At the BLYP level, Ir$_{2}$PdSi$_{2}$ (P4/mbm, No. 127) (remark: doubtful: it includes the strain energy of another functional's geometry) shows an energy of formation of -0.32 eV/atom. At the AM05 level, TiNi$_{2}$Cu (Pmmn, No. 59) (remark: doubtful: it includes the strain energy of another functional's geometry) shows an energy of formation of -0.35 eV/atom. According to PBEsol, Y$_{2}$CrMnO$_{6}$ (010) (P2$_{1}$/c, No. 14) (thickness t = 8.5 Å) (remark: not the ground state) has an electron affinity of 3.68 eV. According to HSE06, the (110) surface of MgSiO3 post-perovskite (Cmcm) (5.2 Å film) has a surface energy of 0.93 J/m2. According to LDA, the (110) surface of Zn2CdS3 (Cmc21) (17.5 Å film) has a theoretical band gap of 1.76 eV. At the BEEF-vdW level, a neutral Ag monovacancy (8-fold site) in Mg$_{5}$Ag$_{4}$Cu (P4/mmm, No. 123) (cell size N$_{atoms}$ = 40) shows a density of states within about 0.4 eV of the Fermi level of 0.296 states/eV per atom. According to optB88-vdW, Hf$_{4}$In$_{2}$BN (10-10) (P-3m1, No. 164) (thickness t = 14.4 Å) has a density of states within about 0.2 eV of the Fermi level of 0.569 states/eV per atom. According to r2SCAN, CrCo$_{3}$ (0001) (P6$_{3}$/mmc, No. 194) (thickness t = 7.8 Å) (remark: doubtful) has a density of states within about 0.2 eV of the Fermi level of 0.903 states/eV per atom, a spin polarisation near the Fermi level of -39.96 % and a largest spin moment on one atom of 2.663 μB. At the SevenNet-l3i5+D3(BJ) (machine-learned potential) level, Sn3S5Se (P31m) shows a lowest optical phonon at the zone centre (negative if imaginary) of 60.10 cm⁻¹. According to r2SCAN, Ba$_{3}$Sr (11-20) (P-6m2, No. 187) (thickness t = 8.6 Å) has a surface energy of 0.33 J/m2. At the r2SCAN level, a substitutional Au impurity at the Si site in NiSi (Pmmn, No. 59) (1 of 16 replaced) shows a substitution energy of 1.34 eV. At the r2SCAN level, P substituting for B in beta-WB (Cmcm) (7.14% P) shows a density of states within about 0.4 eV of the Fermi level of 0.361 states/eV per atom. According to r2SCAN, a neutral Mn-on-Nb antisite in Nb$_{2}$Mn$_{3}$Ir (P6$_{3}$/mmc, No. 194) (cell size N$_{atoms}$ = 36) (remark: doubtful: the moment doesn't fit the electron count, so bands are partly filled on this k-mesh) has a theoretical gap between filled and empty levels of 0.000 eV. According to PBEsol, a neutral Bi-on-Hf antisite in Hf$_{2}$Pt$_{2}$InBi (I-42d, No. 122) (24-site supercell, all Δμ = 0 relative to the elemental phases) has a defect formation energy of 2.42 eV. At the HSE06 level, a substitutional Ti impurity at the Hf site in Hf$_{6}$CN (P-31c, No. 163) (1 of 24 replaced) shows a substitution energy of 0.15 eV. According to r2SCAN, the (11-20) surface of LaNi2In (R-3m) (6.6 Å film) has a work function of 3.55 eV. According to r2SCAN, a neutral O monovacancy (5-fold site) in Ba$_{2}$CuWO$_{6}$ (I4/mmm, No. 139) (cell size N$_{atoms}$ = 30) has a net spin moment of the cell of 1 μB and a largest spin moment on one atom of 0.402 μB. According to PET-OMat-S (machine-learned potential), Ir12SnGe3 (P-42m) has a bulk modulus of 266 GPa. According to r2SCAN, Ta2CN (Cmc21) has a lattice constant a of 5.735 Å, a lattice constant b of 5.976 Å, a lattice constant c of 5.181 Å, a density of 14.51 g/cm³, a mean distance to the nearest neighbour of 2.233 Å and a shortest distance between two atoms of 2.232 Å. At the DD-RSH-CAM level, a substitutional W impurity at the Sn site in 2H-SnS$_{2}$ (P-3m1, No. 164) (1 of 9 replaced) shows a theoretical widest gap near the Fermi level of 1.204 eV, a theoretical gap between filled and empty levels of 1.204 eV, a net spin moment of the cell of 1.999 μB and a largest spin moment on one atom of 1.416 μB. Measurements on SnS2 (P-3m1) find a band gap of 2.1 eV (n-type). At the PBEsol level, a neutral Zr monovacancy (site 3 of 3) in Zr$_{5}$C$_{4}$N (C2/m, No. 12) (30-site supercell, all Δμ = 0 relative to the elemental phases) (remark: doubtful: it relaxed to a cell whose proportions differ from the given one's by over 8%) shows a defect formation energy of 9.29 eV. According to HSE06, WRh$_{2}$ (I4$_{1}$/amd, No. 141) (remark: doubtful: it includes the strain energy of another functional's geometry) has an energy of formation of -0.25 eV/atom. According to HSE06, Ga substituting for In in NaMg2InSe4 (I-42m) (1 in 5) has a lattice constant a of 6.245 Å, a lattice constant c of 11.51 Å, a mean distance from the doped site to its 4 nearest neighbours of 2.423 Å and a change in volume per atom of -1.221 %. According to HSE06, a neutral Cu monovacancy (site 1 of 2) in TaRhCu$_{2}$ (I-4m2, No. 119) (36-site supercell, all Δμ = 0 relative to the elemental phases) (remark: doubtful: it includes the strain energy of another functional's geometry) has a defect formation energy of 0.78 eV. At the PBEsol level, a substitutional I impurity at the Se site (3-fold site) in Rh$_{4}$InSe$_{8}$ (F-43m, No. 216) (12.5% I substitution) shows a density of states within about 0.4 eV of the Fermi level of 0.363 states/eV per atom. At the GAM level, a substitutional N impurity at the Se site (site 4 of 5) in a sheet of Pt$_{4}$S$_{3}$Se$_{5}$ (6.67% N substitution) (remark: doubtful) shows a work function of 5.15 eV. At the r²SCAN+D3(BJ)-ATM level, MgCu$_{5}$ (100) (C2/m, No. 12) (thickness t = 15.5 Å) (remark: doubtful: it includes the strain energy of another functional's geometry) shows a surface energy of 2.01 J/m2. According to HSE06, a (10-10) thin film of MgLaCu$_{2}$ (about 8 Å thick, with silver in place of the outermost copper) has a density of states within about 0.2 eV of the Fermi level of 0.559 states/eV per atom. At the PBEsol level, ErAu4 (I4/m) shows an energy of formation of -0.56 eV/atom. At the LDA level, a neutral Zn-on-Al antisite in CaZn$_{2}$AlSi (I-4m2, No. 119) (cell size N$_{atoms}$ = 25) shows a density of states within about 0.4 eV of the Fermi level of 0.243 states/eV per atom. At the PBEsol level, MnFe$_{4}$Co (11-20) (P3m1, No. 156) (thickness t = 4.9 Å) (remark: doubtful: the cells may differ in a second way, such as a distortion that only some of them made, so their differences needn't come from the stated change) shows a net moment of 1.93 μB/atom. According to HSE06, Hf$_{5}$Ru$_{4}$Ni (110) (P4/mmm, No. 123) (thickness t = 9.0 Å) (remark: doubtful: it includes the strain energy of another functional's geometry) has a surface energy of 2.33 J/m2.